Calculated properties

| Compound | Symmetry | Method | Surface energy [J/m²] |
|---|---|---|---|
| (100) monoclinic uranium hafnium carbide U3Hf5C8 surface | C2/m | PBEsol | 1.67 |